2H-molybdenum disulfide, H interstitial defect complexed with a F substitutional on S, 2H polytype, experimental lattice constants, charge state 0; r2SCAN meta-GGA (remark: such values missed their lab check, which had only other elements); initial-state S 2p BE shift vs. pristine bulk (one atom, 3.6 Å from defect center) -0.01 eV; S 2p binding-energy shift from the defect-free crystal in the initial-state approximation (average of 2 atoms 3.7 Å from the defect center) -0.01 eV; initial-state Mo 3d BE shift vs. pristine bulk (one atom, 4.1 Å from defect center) 0.00 eV; S 2p binding-energy shift from the defect-free crystal in the initial-state approximation (average of 2 atoms 4.3 Å from the defect center) -0.13 eV; S 2p binding-energy shift from the defect-free crystal in the initial-state approximation (average of 2 atoms 4.4 Å from the defect center) 0.12 eV; initial-state Mo 3d BE shift vs. pristine bulk (one atom, 4.9 Å from defect center) -0.09 eV